crystal  case  method  remark  d(Al–F) of the new bond in the product [angstrom]
α-Al2O3(0001) (hydroxylated, 15.3 μ-OH nm⁻²)  etch step *Al + *OH + HF(g) + H2O(g) → *Al-F + H2O(g) + H2O(g) (HF turning OH into H2O, with H2O as the proton's relay), surface unit cell of 1.37 nm²  r2SCAN+rVV10  a surface atom is also pulled from its site  1.68